First-principles data

crystal, space group, system, method, conduction band minimum below the vacuum level [eV], lab value
SiGe(110) slab, Imm2, H-terminated 3.4 Å slab, DFT-LDA, 2.93, -
Ga4InP5(010) slab, Cm, 7.8-Å-thick slab, HSE06@PBE, 3.81, -
BaSbBr(010) slab, Fdd2, 12.8-Å-thick slab, DFT-LDA, 3.58, -
LaLuO3, P3m1, "(11-20) surface, 7.5 Å film", DFT (PBE), 1.38, -
Cd5SeTe4(11-20) slab, R3m, 9.2-Å-thick slab, DFT (PBEsol), 4.14, -
ZnMgSe2(10-10) slab, P63mc, 10.8-Å-thick slab, DFT (PBE), 4.02, -
caustic soda (NaOH), -, 2D sheet, r2SCAN meta-GGA, 1.10, -
RbBr, Pm-3m, "(110) surface, 11.2 Å film", HSE06@PBE, 1.12, -
ZnCdS2(11-20) slab, P3m1, 3.9-Å-thick slab, DFT (PBEsol), 3.61, -
zinc telluride (ZnTe), F-43m, "(110) face, 13.1-Å-thick slab", WC, 3.70, "ZnTe (cubic, F-43m): electron affinity 3.53 eV (298 K)"
SnHf2S6, -, 2D sheet, DFT (PBEsol), 5.45, -
SnGe(010) slab, P21/m, H-terminated 4.4 Å slab, DFT (PBE), 3.52, -
AlGaO3(0001) slab, R-3, 17.7-Å-thick slab, DFT (PBE), 2.74, -
thenardite (anhydrous sodium sulfate), Fddd, "(010) face, 11.9-Å-thick slab", WC, 1.34, -
PbCdS2, R-3m, "(10-10) surface, 6.9 Å film", PBE+D3(BJ), 4.24, -
SnSSe(110) slab, I41md, 5.3-Å-thick slab, r2SCAN meta-GGA, 4.62, -